Computed values

Calculations on cobalt interstitial in amorphous Zr2Al2O7 (charge 0, mean over cells' lowest sites) with r²SCAN (remark: not checked against measurements; a learned potential made the glass; charge or spin leaves the guest in some cells) yield an E_sol vs. bulk Co of 2.41 eV and a solution energy with a gas-phase Co atom as reference of -2.22 eV.
Calculations on Sn on N's site in TaN (P-6m2) with PBEsol on r²SCAN geometries (remark: not checked against measurements; may not be converged with the cell's size) yield a heat of solution of tin (references: bulk Sn, N2) of 12.19 eV.
With r²SCAN, we obtain for a B interstitial (B_i) in hexagonal MoP (P-6m2, No. 187) (most stable site, B next to 3 P and 6 Mo, B taken from α-rhombohedral B) (remark: not checked against measurements) a solution energy without ZPE correction of 2.47 eV.
With PBEsol on r²SCAN geometries, we obtain for a Ti-on-Nb substitution (Ti_Nb) in trigonal Nb2N (P-31m, No. 162) (rich limits set by the pure elements or spontaneous vacancies, ignoring other compounds) (remark: not checked against measurements) a defect formation energy of dissolved Ti, Nb-rich chemical potentials, bulk Ti reference of -0.73 eV and a defect formation energy of dissolved Ti, N-rich chemical potentials, bulk Ti reference of -2.33 eV.
Calculations on a Cd-on-C substitution (Cd_C) in tetragonal Ti2CN (I4_1/amd, No. 141) (an ordered alloy) with r²SCAN (remark: not checked against measurements) yield a defect formation energy of dissolved Cd, carbon chemical potential from diamond, Cd from its bulk of 7.99 eV.
With PBEsol on r²SCAN geometries, we obtain for a Ga-on-W substitution (Ga_W) in hexagonal WC (P-6m2, No. 187) (rich limits set by the pure elements or spontaneous vacancies, ignoring other compounds) (remark: not checked against measurements) a defect formation energy of dissolved Ga, W-rich chemical potentials, bulk Ga reference of 4.79 eV and a defect formation energy of dissolved Ga, C-rich chemical potentials, bulk Ga reference of 4.29 eV.
Calculations on a Be-on-Si substitution (Be_Si) in cubic Mo3Si (Pm-3n, No. 223) (rich limits set by the pure elements or spontaneous vacancies, ignoring other compounds) with r²SCAN (remark: not checked against measurements) yield a defect formation energy of dissolved Be, Mo-rich chemical potentials, bulk Be reference of -0.41 eV and a defect formation energy of dissolved Be, Si-rich chemical potentials, bulk Be reference of 0.91 eV.
Calculations on sulfur trapped by the silicon vacancy in tetragonal MoSi2 (I4/mmm, No. 139) (S next to 5 Mo and 9 Si, including the vacancy's formation, S taken from S2 gas, removed Si referred to the pure element) with r²SCAN+rVV10 on rescaled r²SCAN geometries (remark: not checked against measurements; vacancy energies converge slowly with the cell's size in this crystal) yield a solution energy without ZPE correction of 0.84 eV and an impurity solution energy after r2SCAN zero-point correction of 0.87 eV.